With HSE06, we obtain for orthorhombic Y$_3$TaO$_7$ in Cmcm, no. 63 ((010) plane strained biaxially by -3%, remaining dimensions unchanged) a calculated smallest direct gap of 4.982 eV.